DFT results

r2SCAN run on Sb2Se2S (space group R-3m) finished: volume = 27.2 Å³ per atom
r²SCAN+rVV10 run on BiAgSCl2 (space group Cmcm) finished: energy of formation = -0.80 eV per atom
PBEsol run on AcCuO3 (space group Pm-3m) finished: volume = 11.8 Å³ per atom
r2SCAN run on ZnCa (space group Pm-3m) finished: density = 3.59 g/cm³, cohesive energy = 2.01 eV/atom, states at Fermi level = 0.60 per eV per atom [expt.: ZnCa (CrB type, Cmcm): density = 3.23 g/cm³ (X-ray density, X-ray diffraction)]
r2SCAN run on Na2Mg(PO4)F (space group Pbcn) finished: electronic permittivity = 2.29, lowest optical vibration at Γ = 69 cm⁻¹, highest vibration at Γ, with the longitudinal shift = 1170 cm⁻¹, lowest polar vibration = 139 cm⁻¹, static birefringence = 0.50
r2SCAN run on RuLi2Si (space group R-3m) finished: highest vibration at Γ, without the longitudinal shift = 491 cm⁻¹, lowest optical vibration = 148 cm⁻¹, root-mean-square frequency of the vibrations = 338 cm⁻¹
r2SCAN run on AcNaO2 (space group I41/amd) finished: volume = 18.3 Å³ per atom
r2SCAN run on MgLi2Sb (space group Fm-3m) finished: least plasma energy over polarisations = 6.01 eV, share of sunlight that a flat surface absorbs = 46 %, plasmonic quality −ε1/ε2 at 300 nm = 0.95, reflectance at 300 nm = 65 %, transmittance of daylight through a film 10 nm thick = 42 %, contrast of the reflectance between polarisations at 300 nm = 0 points
r2SCAN run on InYSe2 (space group R-3m) finished: volume = 28.6 Å³ per atom
r²SCAN+rVV10 run on BiSbTeS2 (space group R3m) finished: net moment = 0.00 μB per atom
PBEsol with the coupling to phonons run on Na2SrZn (space group P4mm) finished: Sommerfeld coefficient γ = 4.31 mJ/(mol K²)
r2SCAN run on HfLiON (space group Pmmn) finished: least direct gap in r2SCAN, from whose bands the model starts = 2.32 eV